Simulation summary

| Crystal | Case | Theory | Remark | Result |
|---|---|---|---|---|
| hydroxylated α-Al₂O₃(0001) termination with 15.3 μ-OH/nm² | surface O atom (bonded to 2 Al, and to Ga of the adsorbate; accepting an H bond from O; 0.1 Å above the adsorbate-free surface's top heavy atom) beside the adsorbed product of the step O-H* + Ga2Cl6 → O-Ga2Cl5* + HCl, adsorption density 0.73 nm⁻² | HSE06 ΔSCF on r²SCAN+rVV10 geometries | its lab check passed, but had no case like this; the product may have lower forms | O 1s core ionization energy (relative to the vacuum level of the surface with no adsorbate, calibrated using one experimental peak) 534.13 eV; O 1s CLS relative to the substrate component -0.02 eV |
| α-cristobalite SiO2(101) with 4.9 single silanols per nm² | band of the symmetric C-H stretch of CH3 bonded to Al (3 modes per cell) at the reacting site after the step O-SiMe3* + [AlMe2(OiPr)]2 → O-Al2Me3(OiPr)2* + SiMe4 (earlier: SiMe3(NMe2) binds at O-H and loses NMe2 as HNMe2), 1.6 nm² cell | DFT (PBEsol) | not checked against measurements; the product may have lower forms | IR band intensity per simulation cell (electric field along the surface normal) 7.6 km/mol |
| gaseous HfCp2Cl2 | name: dichlorobis(cyclopentadienyl)hafnium | binary-encounter-Bethe (BEB) theory on G0W0 levels//ωB97X-D3(BJ) | not checked against measurements | total electron-impact ionization cross section Q_ion(70 eV) 35.3 Å²; total electron-impact ionization cross section Q_ion(100 eV) 33.9 Å²; total electron-impact ionization cross section Q_ion(200 eV) 26.4 Å²; total electron-impact ionization cross section Q_ion(500 eV) 15.3 Å²; total electron-impact ionization cross section Q_ion(1000 eV) 9.22 Å² |
| F-covered monoclinic HfO₂(1̄11), 18.3 F atoms/nm² | reaction Hf* + 4 F* + H2O(g) → Hf vacancy + HfF3(OH)(g) + HF(g) at a top Hf atom (originally bonded to 6 F; already out on the surface, 6.3 Å from its lattice site), rebuilt surface geometry, in-plane cell area 1.31 nm² | rev-vdW-DF2//r²SCAN+rVV10 | r2SCAN+rVV10 missed its lab check on which materials etch; the surface has many rebuilt forms, and lower ones may exist; the surface is metastable, as it has a lower form | overall energy of reaction per atom etched 2.49 eV |